Computed values

Compound  Symmetry  System  Functional  Remark  Quadrupole coupling eQVzz/h of ¹¹B [MHz]
BN  #216  C_B–Va_B, charge +1, spin 3/2, about Cs symmetry, nucleus: B with 4 N at 1.52 to 1.59 Å, 4.08 Å from the atom with the most spin, mean of 2 alike  PBEsol on HSE06 geometries  the sign means little, as η is near 1  -0.58